Calculated properties

Task: estimate the rev-vdW-DF2 result for the reaction Mo(NH)(PF3)3* → Mo(NH)(PF3)2* + PF3* on Mo/N-terminated β-Mo2N(001) (remark: this method missed its lab check; only an estimate, as no saddle converged).
Answer: activation barrier relative to the adsorbed reactant 0.01 eV

Task: estimate the rev-vdW-DF2 result for the HCOOH* → HCO* + OH* step on acac-precovered Mo(321) (1.8 acac nm⁻²) (1.67 nm² cell, acac: acetylacetonate) (remark: this method missed its lab check on clean surfaces' barriers; the layer has a lower arrangement that the search missed).
Answer: activation barrier relative to the adsorbed reactant 0.27 eV and activation barrier for the back reaction starting from separately adsorbed products 2.09 eV

Task: estimate the optB88-vdW//rev-vdW-DF2 result for the reaction CoCp2* → Co(Cp)* + (Cp)* on Co/Si-terminated CoSi(100) precovered with 1.9 (Cp) per nm² (1.56 nm² cell) (remark: the same calculation in rev-vdW-DF2 missed its lab check on clean surfaces' barriers; a lower path may have been missed; DFT didn't follow the whole path).
Answer: activation barrier relative to the adsorbed reactant 1.70 eV and transition-state level on the energy profile, with the gas-phase reactant as zero 0.23 eV

Q: What does rev-vdW-DF2 give for SiH2Cl2(ads) → SiH2Cl(ads) + Cl(ads) on NbSi2(10-12) (Si termination, Si precoverage 13.7 nm⁻²) (1.53 nm² cell) (remark: this method missed its lab check on clean surfaces' barriers; the layer has a lower arrangement that the search missed)?
A: The activation barrier relative to the adsorbed reactant is 0.62 eV and the transition-state level on the energy profile, with the gas-phase reactant as zero is 0.18 eV.

Task: estimate the r2SCAN+rVV10//rev-vdW-DF2 result for the reaction Al(EtCp)* → Al* + (EtCp)* on Al-terminated NiAl(100) (remark: the same calculation in rev-vdW-DF2 missed its lab check; an adsorbate's ring lies on the surface, and has nearly left its metal; the barrier may be far too high, as the path may not begin at the reactant's lowest pose).
Answer: activation barrier relative to the adsorbed reactant 0.45 eV

Q: What does optB88-vdW//rev-vdW-DF2 give for the reaction Ir(acac)3* → Ir(CH3C(O)CC(CH3)O)(acac)2* + H* on Ir(211) precovered with 2.2 Si per nm² (1.82 nm² cell, acac: acetylacetonate) (remark: the same calculation in rev-vdW-DF2 missed its lab check on clean surfaces' barriers; the barrier may be far too high, as the path may not begin at the reactant's lowest pose)?
A: The activation barrier relative to the adsorbed reactant is 1.02 eV and the transition-state level on the energy profile, with the gas-phase reactant as zero is -1.93 eV.

Task: estimate the optB88-vdW//rev-vdW-DF2 result for the reaction Al(CH3CH(CH2)CH3)3* → Al(CH3CH(CH2)CH3)2* + CH3CH(CH2)CH3* on Al/Sc-terminated Al3Sc(111) precovered with 2.5 (Cp) per nm² (2.03 nm² cell) (remark: the same calculation in rev-vdW-DF2 missed its lab check on clean surfaces' barriers; the surface itself rearranges).
Answer: activation barrier relative to the adsorbed reactant 0.98 eV

Task: estimate the optB88-vdW//rev-vdW-DF2 result for the reaction Ti(CH3)Cl3* → Ti(CH2)Cl3* + H* on Al-terminated γ-TiAl(110) precovered with 8.8 Cl per nm² (1.37 nm² cell) (remark: the same calculation in rev-vdW-DF2 missed its lab check on clean surfaces' barriers; the surface itself rearranges; the layer rearranges into a lower form than its reference; an adsorbed state may be short-lived; the layer has a lower arrangement that the search missed; counts from the reactant's rearranged layer; the search may have missed a lower arrangement of the layer; may include a further rebuilding of the surface; the layer is metastable).
Answer: activation barrier relative to the adsorbed reactant 1.39 eV